Compound, Symmetry, Theory, Result, observed
tetragonal ThGdN2, I41/amd, DFT (r2SCAN), calculated density 10.56 g cm⁻³; cohesive energy 6.65 eV/atom; Fermi-level density of states 0.28 per eV per atom, -
RbFeCuAs2, I-4m2, DFT (r2SCAN), bulk elastic modulus 35 GPa, -
cubic Hf2CN, Fd-3m, DFT (r2SCAN), volume 12 Å³ per atom, -
tetragonal PbICl, P4/nmm, r2SCAN+rVV10, net magnetization 0.0 μB per atom, -
cubic Fe4ZrP12, Im-3, DFT (r2SCAN), net magnetization 0.0 μB per atom, -
monoclinic Pd3Se2S4, C2/c, DFT (r2SCAN), volume 23 Å³ per atom, -
tetragonal ScAsO4, I41/a, DFT (r2SCAN), net magnetization 0.0 μB per atom, -
orthorhombic VKO3, Pbcm, DFT-PBE, calculated density 2.73 g cm⁻³; signed distance to the hull of all other phases (positive above) 8 meV/atom; cohesive energy 5.49 eV/atom, "density 2.9 g/cm³ (orthorhombic, directly measured)"
orthorhombic Bi3Au3Gd2, Imm2, DFT (r2SCAN), bulk elastic modulus 63 GPa, -
tetragonal ZnV5B4, P4/m, DFT-PBE, calculated E_gap 0.0 eV, -
tetragonal GaMn2Y2Ge3, I-4m2, DFT (r2SCAN), formation energy from the elements -0.6 eV/atom, -
orthorhombic PtUGe, Imm2, "the Hubbard-I limit (on PBEsol, with multiplets scaled as the lanthanides' are)", valency of the f-element ion within the Hubbard-I approximation 4; energy cost of promoting an electron from the occupied bands into the f states within Hubbard-I 0.4 eV, -
rhombohedral MoTeSe, R3m, r2SCAN+rVV10, formation energy from the elements -0.5 eV/atom, -
rhombohedral AlGeSe, R-3m, r2SCAN+rVV10, weight loss as selenium in the first decomposition step 44.2 %, -
tetragonal ordered Cs0.25Li0.75Cl, I-4m2, DD-r2SCANH with spin-orbit coupling, calculated E_gap 9.1 eV, -
triclinic Fe4Li2S7, P1, DFT (r2SCAN), site magnetic moment (max.) 3.44 Bohr magnetons; J_s 0.00 T; FM stabilisation energy against the most favourable competing order -481 meV per magnetic atom, -